When Hf2Pt2Co2ZnGa (P-4m2) (+2.25% uniaxial strain along [110]) is calculated with DFT (PBEsol), the net magnetization is 0.23 μB/atom.
When Fe$_2$Pt$_5$Ni$_2$Si (P4/mmm) is calculated with OFR2, the net magnetization is 0.87 μB/atom.
We ran r2SCAN-L on MnFe$_5$Pd$_2$ (Pmmm) and found that its net magnetization is 2.29 μB/atom.
We ran SCAN on Fe$_2$P$_2$O$_7$ (P2$_1$/c) and found that its net magnetization is 0.73 μB/atom.
When CsOsF$_6$ (R$\bar{3}$m) (+1% strain along [1$\bar{1}$00], no Poisson relaxation) is calculated with rVV10, the net magnetization is 0.38 μB/atom.
We ran DFT (r2SCAN) on Sc$_4$RhCo$_2$Hg (R$\bar{3}$m) (ε$_{biax}$ = -2.4% in the (0001) plane) and found that its net magnetization is 0.24 μB/atom.
We ran DFT (PBEsol) on Rh$_4$NiCu$_5$ (P3m1) (ε$_{biax}$ = -0.5% in the (0001) plane) (remark: doubtful) and found that its net magnetization is 0.10 μB/atom.
We ran PBEsol+SOC on VC (P-6m2) and found that its net magnetization is 0.28 μB/atom.
We ran DFT (r2SCAN) on Fe$_4$CoPdAu$_2$ (I4/mmm) (at the lattice parameters of Fe$_4$CoPdNi$_2$) and found that its net magnetization is 1.64 μB/atom.
We ran DFT (LDA) on FeIr$_3$ (Pm$\bar{3}$m) (under uniaxial strain of -0.8% in the [001] direction) and found that its net magnetization is 0.00 μB/atom.
We ran DFT (PBEsol) on Co$_7$Ge (Fm$\bar{3}$m) and found that its net magnetization is 1.19 μB/atom.
When MnFe$_4$Al$_3$ (P4/mmm) (under uniaxial strain of -2% in the [001] direction) is calculated with HISS (remark: doubtful: it relaxed to a cell whose proportions differ from the given one's by over 8%), the net magnetization is 1.91 μB/atom.
When Cs$_2$ReF$_6$ (P$\bar{3}$m1) ((0001)-plane biaxial strain: +1.5%, cell clamped out of plane) is calculated with OFR2, the net magnetization is 0.33 μB/atom.
We ran mTASK on NiIn$_2$O$_4$ (Imma) and found that its net magnetization is 0.29 μB/atom.
We ran hybrid DFT (HSE06) on CoNi$_2$Ag$_3$Al$_6$ (Pm) and found that its net magnetization is 0.11 μB/atom.
When IrCo3CuAl3 (P4mm) is calculated with hybrid DFT (HSE06), the net magnetization is 0.58 μB/atom.
When VGaF3 (Pm-3m) (+2% biaxial strain in the (001) plane, other dimensions held) is calculated with DFT (PBEsol), the net magnetization is 0.00 μB/atom.
We ran DFT (r2SCAN) on CrPt5P (P4/mmm) (spins alternating (100) planes) and found that its net magnetization is 0.00 μB/atom.
We ran DFT (PBEsol) on Mn$_2$AlSi (I4/mmm) (spins antiparallel between neighbouring (001) planes) and found that its net magnetization is 0.07 μB/atom.
We ran rSCAN on Fe$_3$Ni$_2$ (P$\bar{3}$m1) (at the lattice parameters of Al$_3$Ni$_2$) and found that its net magnetization is 2.13 μB/atom. Measurements on unstrained Fe0.6Ni0.4 (alloy, Fm-3m) find a saturation moment per atom of 1.82 μB.
When Os$_3$Ge (Pm$\bar{3}$m) is calculated with DFT (LDA), the net magnetization is 0.00 μB/atom.
When MnCo$_5$Ga$_6$ (Immm) is calculated with DFT (r2SCAN), the net magnetization is 0.56 μB/atom.
When Co$_4$Cu$_5$Ni (P2/m) (under uniaxial strain of +1.6% in the [100] direction) is calculated with EV93, the net magnetization is 0.73 μB/atom.
When beta-CrPO$_4$ (Cmcm) (spins antiparallel between neighbouring (010) planes) is calculated with DFT (PBEsol), the net magnetization is 0.00 μB/atom.